First-principles data

(110) Mg2TiIr5B2 surface in #127, terminated by B over MgIr2 and, on the other side, terminated by 2 Ir over Mg2Ir2B2
functional: DFT-r2SCAN
γ_avg: 2.53 J/m^2
mean tensile surface stress averaged over in-plane directions: 0.9 N/m